R8 silicon in R3̄, at 2.5 GPa | SCC-DFTB (tight binding) | lowest Γ-point phonon frequency excluding acoustic modes (imaginary reported as negative) 130.7 1/cm
NiAl3 in R-3m, -0.75% biaxial strain in the (0001) plane | rev-vdW-DF2 | calculated band gap 0.00 eV; vs expt.: unstrained NiAl3 (Pnma): band gap = 0 eV (metallic, no gap)